DFT results

At the EAM (force field) level, the (101) surface of B11 TiAg [P4/nmm] (5.4 Å film) shows a surface energy of 1.3 J/m². At the PET-OMAD-S (machine-learned potential) level, the (11-20) surface of tantalum gallium aluminum carbide (Ta4GaAlC2) [No. 187] (7.7 Å thick) shows a surface energy of 2.9 J/m². At the PET-OMAD-S (machine-learned potential) level, the (010) surface of indium gallium aluminum antimonide (InGa2Al2Sb5) [No. 8] (8.8 Å thick) shows a surface energy of 0.5 J/m². According to PET-OMat-S (machine-learned potential), the (010) surface of Fe-Sn compound Fe5Sn [No. 12] (8.2 Å thick) has a surface energy of 1.8 J/m². At the SevenNet-l3i5 (machine-learned potential) level, the (100) surface of yttrium iron iridium silicide (YFeIrSi2) [No. 119] (6.0 Å thick) shows a surface energy of 1.8 J/m². According to DFT-r2SCAN, the (10-10) surface of Ca-Mg-Ir compound Ca2Mg3Ir [No. 194] (10.2 Å thick) has a surface energy of 0.7 J/m². At the DFT-r2SCAN level, the (100) surface of Nb-Pt-Ga compound Nb6PtGa [No. 139] (7.1 Å thick) shows a surface energy of 2.1 J/m². At the MEAM (force field) level, the (001) surface of Co-Pt compound CoPt2 [No. 141] (22.9 Å thick) shows a surface energy of 2.3 J/m². According to DFT-r2SCAN, the (10-10) surface of Nb-Cr-Fe compound Nb2CrFe3 [No. 194] (8.3 Å thick) (remark: doubtful) has a surface energy of 2.7 J/m². According to SCAN+rVV10, the (101) surface of Cs2PoCl2Br4 [I4/mmm] (6.3 Å film) (remark: doubtful: it includes the strain energy of another functional's geometry) has a surface energy of 0.1 J/m². According to DFT-HSE06, the (001) surface of La3FeC3 [Cmcm] (5.4 Å film) (remark: doubtful: it includes the strain energy of another functional's geometry) has a surface energy of 0.9 J/m². According to PET-MAD-S 1.6+D3(BJ) (machine-learned potential), the (100) Ga3In2As4Sb surface [No. 119] (4.2 Å thick) has a surface energy of 0.6 J/m².